DFT results

crystal; symmetry; theory; calculated E_gap [eV]
Sc2InBN4; R-3m, no. 166; HSE03; 2.2